{"compound": "O dangling bond (backed by one Si) with added H near the interface of amorphous SiO2 on monolayer MoS2", "system": "d_int = 0.5 Å (in a-SiO₂, from interface #1)", "method": "r²SCAN+rVV10", "remark": "one site in one model; a lower structure may be missing; the same calculation in HSE06 missed its lab check", "binding energy (positive if bound) relative to interstitial H 5.1 Å into the amorphous SiO2 (Fermi level at mid-gap of monolayer MoS2) [eV]": 3.28, "binding energy (positive if bound) relative to interstitial H 5.1 Å into the amorphous SiO2 (Fermi level at the CBM of monolayer MoS2) [eV]": 3.00}